Sn4S2TeSe (Pm)
functional: HSE
theoretical band gap: 0.82 eV

Rb5AuI4 (I4/mmm)
functional: GGA-PBEsol
lowest optical phonon at the zone centre (negative if imaginary): 13.00 cm⁻¹
mean electronic relative permittivity: 3.022
long-wavelength refractive index (mean over directions): 1.738
birefringence (extraordinary less ordinary index): -0.005

HgZn4STe4 (R3m), +1% uniaxial strain along [1-100]
functional: PBEsol+D3(BJ)
energy relative to the unstrained cell: 0.408 meV/atom
uniaxial stress, positive in tension: 0.527 GPa

ZrRh2Ag (P4/mmm)
functional: r²SCAN
volume: 16.0 Å³/atom